Computed values

| Compound | Case | Method | Remark | Result |
|---|---|---|---|---|
| amorphous Ga-Zn oxide (Ga:Zn = 1:1) | metal with a share of the trapped electrons at interstitial H (charge -1; with two electrons trapped on metals) | HSE06 ΔSCF on r2SCAN geometries | not checked against measurements; a learned potential made the glass; without the cell's charged background, about 0.2 eV higher per unit of positive charge; some sites may ionize in a larger cell; most sites include a lasting rearrangement of the glass | Zn 2p ⟨ΔE$_{b}$⟩ over the 5 sites with bonds to 2 O (zero at the mean Zn binding energy of the film without defects) 0.24 eV; Zn 2p ⟨ΔE$_{b}$⟩ over the 22 sites with bonds to 3 O (zero at the mean Zn binding energy of the film without defects) -0.25 eV |
| amorphous GaZnO_x (Ga/Zn = 1/5) | Zn atom (neighbours O at 1.87, 1.94 and 1.95 Å; nearest metal Zn at 2.79 Å; 2.41 Å from the defect) at an O vacancy (charge +2; the missing O was bonded to 4 Zn; nearest metals Zn at 2.1 Å, Zn at 2.4 Å, Zn at 2.5 Å, Zn at 2.5 Å and Zn at 3.0 Å) | LAK ΔSCF on r2SCAN geometries | not checked against measurements; a learned potential made the glass; without the cell's charged background, about 0.2 eV higher per unit of positive charge | zinc 2p core-level binding energy minus its mean value in the film without defects 1.12 eV |
| amorphous In-Zn oxide (In:Zn = 1:2) | Zn atom (neighbours O at 1.94, 1.99, 2.01 and 2.41 Å; H at 1.63 Å; nearest metal In at 2.95 Å; 1.63 Å from the defect) at an O vacancy with one H 2.6 Å away (charge -1; as H on metal; the missing O was bonded to 2 In and 1 Zn; the metals nearest to the vacant site are Zn at 1.7 Å, In at 1.7 Å, In at 1.9 Å, In at 3.2 Å and Zn at 3.7 Å) | HSE06 ΔSCF on r2SCAN geometries | not checked against measurements; a learned potential made the glass; metals trap two of the electrons, and in HSE06 such forms are almost never as stable as charge +1; without the cell's charged background, about 0.2 eV higher per unit of positive charge | zinc 2p core-level binding energy minus its mean value in the film without defects -0.01 eV |
| In-Ga-Zn oxide (amorphous, 1:3:6 metal atomic ratio) | Zn atom (neighbours O at 1.92, 1.92 and 2.07 Å; H at 1.68 Å; nearest metal Zn at 2.67 Å; 1.68 Å from the defect) at interstitial H (charge -1; as H on metal; nearest metals Zn at 1.7 Å, Zn at 1.7 Å, Zn at 3.1 Å, Zn at 3.1 Å and Zn at 3.3 Å) | r2SCAN ΔSCF | not checked against measurements; a learned potential made the glass; usually not the lowest form at this charge; without the cell's charged background, about 0.2 eV higher per unit of positive charge | zinc 2p core-level binding energy minus its mean value in the film without defects -0.10 eV |
| In-Ga-Zn oxide (amorphous, 2:1:3 metal atomic ratio) | Zn atom (with a share of the trapped electrons; neighbours O at 1.95, 2.04 and 2.11 Å; nearest metal In at 2.71 Å; 4.38 Å from the defect) at an O vacancy holding one H (charge -1; as H on metal; the missing O was bonded to 2 In and 1 Ga; nearest metals Ga at 2.0 Å, In at 2.4 Å, In at 2.4 Å, Zn at 3.1 Å and Ga at 3.1 Å) | HSE06 ΔSCF on r2SCAN geometries | not checked against measurements; a learned potential made the glass; it may ionize in a larger cell; metals trap two of the electrons, and in HSE06 such forms are almost never as stable as charge +1; includes a lasting rearrangement of the glass; without the cell's charged background, about 0.2 eV higher per unit of positive charge | zinc 2p core-level binding energy minus its mean value in the film without defects -0.11 eV |
| amorphous GaZnO_x (Ga/Zn = 1/2) | Zn atom (with a share of the trapped electrons; neighbours O at 1.93, 2.02 and 2.17 Å; nearest metal Zn at 2.43 Å; 1.61 Å from the defect) at an O vacancy with one H 2.6 Å away (charge -1; as H on metal; the missing O was bonded to 4 Zn; the metals nearest to the vacant site are Zn at 1.5 Å, Zn at 1.6 Å, Zn at 1.8 Å, Zn at 2.1 Å and Zn at 3.5 Å) | r2SCAN ΔSCF | not checked against measurements; a learned potential made the glass; metals trap two of the electrons, and in HSE06 such forms are almost never as stable as charge +1; without the cell's charged background, about 0.2 eV higher per unit of positive charge | zinc 2p core-level binding energy minus its mean value in the film without defects -0.17 eV |
| amorphous In-Zn oxide (In:Zn = 1:5) | Zn atom (neighbours O at 1.87, 1.96, 2.04, 2.07 and 2.45 Å; nearest metal Zn at 2.74 Å; 3.59 Å from the defect) at interstitial H (charge +1; as a hydroxyl; nearest metals Zn at 2.2 Å, Zn at 2.3 Å, Zn at 2.4 Å, Zn at 2.5 Å and Zn at 2.6 Å) | LAK ΔSCF on r2SCAN geometries | not checked against measurements; a learned potential made the glass; without the cell's charged background, about 0.2 eV higher per unit of positive charge | zinc 2p core-level binding energy minus its mean value in the film without defects 0.02 eV |